PBE+U run on Li2EuSi6O14 (C2, No. 5) finished: energy of formation = -3.12 eV per atom
DFT-PBEsol run on ordered Sc0.25Al0.25Ga0.5N (Pm, No. 6) finished: energy of formation = -1.06 eV per atom
PW91 run on ordered Ta0.5Nb0.5N (P-6, No. 174) (remark: doubtful: it includes the strain energy of another functional's geometry) finished: energy of formation = -1.40 eV per atom
DFT-r2SCAN run on Hf3C2 (P63/mmc, No. 194) finished: energy of formation = -0.87 eV per atom
LAK run on CsBiSeTe (Pmm2, No. 25) (remark: doubtful: it includes the strain energy of another functional's geometry) finished: energy of formation = -0.56 eV per atom
rSCAN run on CuZnO2 (P-4m2, No. 115) (remark: doubtful: it includes the strain energy of another functional's geometry) finished: energy of formation = -1.07 eV per atom
LAK run on ferroelectric orthorhombic hafnium dioxide (remark: doubtful: it includes the strain energy of another functional's geometry) finished: energy of formation = -3.92 eV per atom [measured: HfO2 (phase not stated): formation enthalpy -271.1 kcal/mol (298 K)]
DFT-PBE run on ZnTiWO6 (Cm, No. 8) (remark: doubtful: it includes the strain energy of another functional's geometry) finished: energy of formation = -2.26 eV per atom
revPBE run on ZrNi3GeSi3 (Pm, No. 6) (remark: doubtful: it includes the strain energy of another functional's geometry) finished: energy of formation = -0.39 eV per atom
r²SCAN+rVV10 run on ReSSe (P3m1, No. 156) finished: energy of formation = -0.27 eV per atom
AM05 run on CaMnSSe (R3m) (remark: not the ground state) finished: energy of formation = -1.20 eV per atom
DFT-PBEsol run on Nb4BCP2 (P-3m1, No. 164) finished: energy of formation = -0.92 eV per atom
DFT-r2SCAN run on PtLiSi (F-43m) finished: energy of formation = -0.59 eV per atom
DFT-PBEsol run on FeCrSiGe (P21) finished: energy of formation = -0.28 eV per atom
MACE-MPA-0+D3(BJ) (machine-learned potential) run on LuTaO4 (P-4m2) finished: energy of formation = -3.37 eV per atom
MACE-MPA-0 (machine-learned potential) run on Ti5NbC3N3 (P3m1, No. 156) finished: energy of formation = -1.27 eV per atom
DFT-PBEsol run on Cs2CdSeSO6 (R-3m), R-3m order with 100% unlike pairs finished: energy of formation = -1.48 eV per atom
PBE+D3(BJ) run on stannous oxide (SnO) (Pmn21, No. 31) finished: energy of formation = -1.28 eV per atom [measured: SnO (P4/nmm): formation enthalpy -280.7 kJ/mol (298 K)]
DFT-PBEsol run on rocksalt zirconium monocarbide finished: energy of formation = -0.94 eV per atom [measured: formation enthalpy -196.6 kJ/mol (B1, 298 K)]
DFT (LDA) run on HfWO5 (I4mm) (remark: doubtful: it includes the strain energy of another functional's geometry) finished: energy of formation = -2.87 eV per atom
DFT-r2SCAN run on TaVSe5 (Pm) (remark: doubtful: it includes the strain energy of another functional's geometry) finished: energy of formation = -0.54 eV per atom
PBE+D3(BJ) run on BaPb2Bi2 (P-3m1, No. 164) finished: energy of formation = -0.31 eV per atom
DFT-PBE run on ReMoO6 (P4/mmm, No. 123) finished: energy of formation = -1.79 eV per atom
DFT-r2SCAN run on CuBiPCl (Pmn21, No. 31) (remark: doubtful: it includes the strain energy of another functional's geometry) finished: energy of formation = -0.29 eV per atom